DFT results

crystal & symmetry & system & functional & remark & result & observed \\
\hline
Ca₃Nb₂O₈ & I4₁/a & (100) surface plane & r²SCAN & - & surface energy 0.85 J/m2 & - \\
YScNi & P2₁/m & - & r²SCAN & - & plasma energy in r2SCAN 2.21 eV; resistivity at 300 K of a square wire 8 nm wide in r2SCAN 87.5 μΩ cm; phonon-limited resistivity at 77 K by Ziman's formula 26.60 μΩ cm; Drude lifetime of the electrons at 300 K in r2SCAN 7.1 fs; rise of the phonon-limited resistivity with temperature at 300 K in r2SCAN 0.351 % per K; ratio of the highest to the lowest resistivity by direction in r2SCAN 3.29 & - \\
orthorhombic ZnGeN₂ & - & - & HSE & - & calculated least direct gap 3.25 eV & band gap 3.4 eV (direct) \\
AgZn₂AlS₄ & I4̄2m & (102) surface plane & r²SCAN & - & ionization potential 6.07 eV & - \\
PrPd2Ga & Pnma & (001) surface & r²SCAN & - & work function 3.35 eV & - \\
Y₂ZrO₅ & Pnma & - & r²SCAN & - & bulk modulus 126 GPa & - \\
ZnAl₂ & P3̄m1 & - & linear response in r²SCAN & - & electron-phonon coupling λ 0.47 & - \\
spinel Ni₂GeO₄ & - & - & r²SCAN+U & without scattering by spins & lattice thermal conductivity along a at 300 K by the Boltzmann equation in r2SCAN+U 37.15 W/(m K); lattice thermal conductivity along b at 300 K by the Boltzmann equation in r2SCAN+U 37.15 W/(m K); lattice thermal conductivity along c at 300 K by the Boltzmann equation in r2SCAN+U 37.15 W/(m K); lattice thermal conductivity in its best direction at 300 K by the Boltzmann equation in r2SCAN+U 37.15 W/(m K); mean lattice thermal conductivity with one isotope of each element at 300 K by the Boltzmann equation in r2SCAN+U 38.40 W/(m K) & - \\
LiInSiO4 & Pnma & (121) surface & r²SCAN & - & surface energy 1.27 J/m2 & - \\
Zr₄Cu₃ & I4/mmm & - & r²SCAN & - & formation energy -0.12 eV/atom & - \\
Y₄Ga₂O & P2₁/m & (101̄) surface plane & GGA-PBEsol & - & surface energy 1.01 J/m2 & - \\
Cd₂ZnS₃ & Imm2 & - & r²SCAN & - & formation energy -0.86 eV/atom & - \\
monoclinic UFeGe & - & (001) surface plane & r²SCAN & - & work function 2.43 eV & - \\
K₂Hf₂S₅ & C2/m & - & HSE & - & calculated least direct gap 2.03 eV & - \\
CuGaSeS & I2₁2₁2₁ & - & r²SCAN & - & volume 20.1 Å³/atom & - \\
monoclinic HfO₂ & P2₁/c & - & r²SCAN & - & magnetic moment 0.00 μB/atom & - \\
Na₂NiS₂ & Cmc2₁ & - & HSE06+D3 & - & calculated least direct gap 2.94 eV; density 3.21 g/cm³; energy above competing phases 29 meV/atom & - \\
Mg₂InAsN₄ & Pmn2₁ & - & HSE & - & calculated least direct gap 3.08 eV; density 4.81 g/cm³; energy above competing phases 12 meV/atom & - \\
zavaritskite (BiOF) & P4/nmm & - & HSE & - & calculated band gap 4.51 eV & band gap 3.6 eV (direct) \\
LiPmTe₂ & R3̄m & - & HSE & - & volume 29.9 Å³/atom & - \\
RbIn₂Sn₂ & I4/mmm & - & a learned potential, harmonic, on a structure that the potential relaxed and DFT didn't & - & lowest optical phonon at Γ (negative if imaginary) by a learned potential 42 cm⁻¹; highest phonon at Γ without the LO shift by a learned potential 164 cm⁻¹; lowest phonon among the waves that double the cell (negative if imaginary) by a learned potential 32 cm⁻¹; most imaginary phonon (negative, or 0 if there is none) by a learned potential 0 cm⁻¹; top of the phonon spectrum by a learned potential 169 cm⁻¹; mean phonon frequency by a learned potential 88 cm⁻¹ & - \\
ZrTaB₄ & P6/mmm & - & r²SCAN & - & bulk modulus 278 GPa & - \\
CdIn₂Se₄ & I4̄2m & - & r²SCAN+rVV10 & - & volume 28.4 Å³/atom & - \\
InAsSe & Pnma & - & r²SCAN+rVV10 & - & lattice thermal conductivity along a at 300 K by the Boltzmann equation in r2SCAN 4.19 W/(m K); lattice thermal conductivity along b at 300 K by the Boltzmann equation in r2SCAN 10.93 W/(m K); lattice thermal conductivity along c at 300 K by the Boltzmann equation in r2SCAN 0.93 W/(m K); free path beyond which half of the heat is carried at 300 K by the Boltzmann equation in r2SCAN 49.4 nm; mean lattice thermal conductivity with one isotope of each element at 300 K by the Boltzmann equation in r2SCAN 5.39 W/(m K); share of the heat-carrying phonons' scattering that is by four-phonon collisions at 300 K by the Boltzmann equation in r2SCAN 10.0 % & - \\
Cu₆CdFe₂Sn₃S₁₂ & I4̄ & (118) surface plane & r²SCAN & may be polar & surface energy 0.46 J/m2 & - \\
Nd₂Pd₃Pb₅ & Cmc2₁ & - & r²SCAN & - & volume 24.5 Å³/atom & - \\
TlNb₆Te₃S₅ & P6̄ & (202̄1) surface plane & r²SCAN+rVV10 & - & surface energy 0.98 J/m2 & - \\
SmTmO₃ & Pnma & - & the Bethe-Salpeter equation (on r²SCAN's bands) & - & binding energy of the lowest singlet exciton by the Bethe-Salpeter equation 0.575 eV; height of the lowest singlet exciton above the lowest triplet 63.4 meV; best-polarised oscillator strength of the first bright exciton 1.4 per nm³; total oscillator strength of the first bright exciton 0.47 per nm³; separation of the lowest singlet from the first that isn't dark 0.000 meV; height of the first bright exciton above the lowest singlet 0.000 meV & - \\
CsCl-type CaPd & Pm3̄m & (221) surface plane & r²SCAN & - & surface energy 0.88 J/m2 & - \\
NiCu₇ & Fm3̄m & - & anisotropic Eliashberg theory in r²SCAN & - & superconducting temperature by anisotropic Eliashberg theory in r2SCAN, with any correction for spin-orbit coupling 0.0 K & - \\
Y₄O₄S₃ & Cm & - & HSE & - & calculated band gap 3.43 eV & - \\
monoclinic Ga₂Se₃ & - & - & HSE & - & complexity factor of the electrons in HSE06 0.9; electron mass in HSE06, in the lightest direction 0.16 mₑ; electron mass in HSE06, in the heaviest direction 0.21 mₑ; least vertical distance from the electrons' band to the next, near its edge, in HSE06 0.48 eV; assured complexity factor of the electrons in HSE06 0.9; assured density-of-states mass of the electrons in HSE06 0.18 mₑ & - \\